Simulation summary

compound & space group & case & expt. & theory & remark & result \\
\hline
Ca8 N2 Sb2 Se1 Te1 & Amm2 & - & - & MACE-MPA-0 (machine-learned potential) & without LO-TO splitting & highest optical phonon frequency at Γ 417 cm^-1 \\
C1 N3 V2 W2 & Cmmm & - & - & HSE06 & - & average volume per atom 9.4 Å³/atom \\
C40 TaSi$_{2}$ & - & - & formation enthalpy = -117 kJ/mol (298 K) & RPA@r2SCAN & doubtful: it includes the strain energy of another functional's geometry & formation enthalpy -0.44 eV atom⁻¹ \\
I2 O2 Pb2 Zn1 & C2/m & - & - & rVV10 & - & average volume per atom 25.0 Å³/atom \\
Cd1 O8 Sc4 Zn1 & F$\bar{4}$3m & - & - & HSE06 & - & calculated min. direct gap 4.795 eV \\
Ag2 Al2 S1 Se2 Te1 & P1 & - & - & LAK & - & calculated energy gap 2.02 eV \\
Pd2 Tl3 & P$\bar{3}$m1 & - & - & PBEsol+DMFT & - & largest long-lived d-shell local moment in the paramagnetic state 0.006 μB; maximum equal-time d-shell moment 0.671 μB; effective mass enhancement 1.011 \\
B1 In1 N1 P1 & P3m1 & under 2.5 GPa & - & PBEsol & - & lowest q = 0 optical phonon frequency ν$_{opt}$ (minus sign if imaginary) 126.2 cm^-1 \\
Al5N4Sb & R3m & - & - & PBEsol & - & formation enthalpy -1.05 eV atom⁻¹ \\
Kr & Pm$\bar{3}$n & - & - & r2SCAN+D3(BJ) & - & lowest q = 0 optical phonon frequency ν$_{opt}$ (minus sign if imaginary) 10.97 cm^-1 \\
Cu2 In1 Mg4 & R$\bar{3}$m & - & - & BEEF-vdW & - & near-Fermi-level density of states (DOS, window half-width ≈ 0.2 eV) 0.363 states/eV per atom \\
Ge2 P3 Sb1 Zn2 & C2 & - & - & PET-MAD-S 1.6 (machine-learned potential) & - & average volume per atom 21.8 Å³/atom \\
Cu3 Sn1 & P6$_{3}$/mmc & - & - & HISS & without LO-TO splitting & highest optical phonon frequency at Γ 209 cm^-1 \\
Ga3 N1 P2 & I$\bar{4}$m2 & - & - & revPBE0 & - & calculated min. direct gap 1.807 eV \\
Al2 Ir1 V1 & P4/mmm & - & - & HSE06 & - & near-Fermi-level density of states (DOS, window half-width ≈ 0.2 eV) 0.483 states/eV per atom; average Fermi velocity 5.103 10⁵ m/s \\
Cd2Zn2S3Se & R3m & - & - & r2SCAN & without LO-TO splitting & highest optical phonon frequency at Γ 328 cm^-1 \\
Hg1 S6 Te2 Zn7 & P3m1 & - & - & EV93 & doubtful & mean high-frequency relative permittivity 6.381; directionally averaged long-wavelength refractive index 2.526 \\
Cu1 Lu1 O2 & R$\bar{3}$m & - & - & MS0 & doubtful & directionally averaged hole effective mass (harmonic mean) 3.056 mₑ \\
Be1 Cd4 S2 Se3 & Imm2 & - & - & HSE06 & - & calculated energy gap 1.87 eV \\
Cs2TlCl3 & Immm & +1.5% biaxial strain in the (001) plane & - & LDA & - & total energy per atom referenced to zero strain 1.676 meV per atom; avg. in-plane stress (+ = tension) 0.491 GPa \\
Ag2 Hf1 Li1 Na1 S4 & P$\bar{4}$2m & +1% (001) biaxial strain & - & MVS & - & calculated min. direct gap 3.327 eV \\
B2 Nb4 S1 Sn1 & P$\bar{6}$m2 & - & - & PBEsol & - & elastic stiffness c33 289.6 GPa; elastic stiffness c44 142.0 GPa; ν (Hill average) 0.255; speed of sound (longitudinal, polycrystalline) 6.514 km s⁻¹; transverse wave speed c$_{T}$ in a polycrystalline solid 3.737 km s⁻¹; Debye characteristic temperature from elastic data 501.8 K \\
Cu1 P2 Si1 & I$\bar{4}$2d & - & - & HSE06 & - & near-Fermi-level density of states (DOS, window half-width ≈ 0.2 eV) 0.459 states/eV per atom \\
Li6 O6 Te1 & R$\bar{3}$ & - & - & MACE-MPA-0 (machine-learned potential) & - & formation enthalpy -1.88 eV atom⁻¹ \\
wurtzite BeS & P6$_{3}$mc & +1.5% (11$\bar{2}$0) biaxial strain & - & PBEsol on HSE06 bands with spin–orbit coupling & doubtful & electron mobility averaged over all directions at 300 K 444.1 cm²/Vs; mean μ$_{e}$ in the strained plane at 300 K 475.5 cm²/Vs; out-of-plane component of the electron mobility μ$_{n}$ under in-plane strain (300 K) 381.2 cm²/Vs \\
Br1 Ca1 O6 Rh1 & P312 & - & - & r2SCAN & doubtful & total (electronic + ionic) dielectric constant 13.9 \\
Ir2CuZn5 & I4/mmm & on the lattice of Ni2CuZn5 & - & PBEsol & - & near-Fermi-level density of states (DOS, window half-width ≈ 0.2 eV) 0.378 states/eV per atom \\
Mo1 Ni1 Ru1 W1 & Pmm2 & - & - & HSE06 & - & lowest q = 0 optical phonon frequency ν$_{opt}$ (minus sign if imaginary) -72.71 cm^-1 \\
Cd1 Mn1 O3 Zn1 & P$\bar{3}$m1 & - & - & SevenNet-l3i5 (machine-learned potential) & not the ground state; without LO-TO splitting & highest optical phonon frequency at Γ 448 cm^-1 \\
Ga2Al3O8 & C2/m & - & - & SevenNet-0 (machine-learned potential) & - & Voigt–Reuss–Hill shear modulus 69.04 GPa; VRH Young's modulus 181.2 GPa; ν (Hill average) 0.312; speed of sound (longitudinal, polycrystalline) 7.581 km s⁻¹; transverse wave speed c$_{T}$ in a polycrystalline solid 3.961 km s⁻¹; Debye characteristic temperature from elastic data 610.1 K \\
Ir3 La1 Zn2 & P6/mmm & - & - & HSEsol & - & average volume per atom 17.0 Å³/atom \\
As4 Au4 Ge1 Sn3 & P1 & - & - & rev-vdW-DF2 & doubtful: the gap is so narrow that the bands may be crossed or inverted & calculated energy gap 0.03 eV \\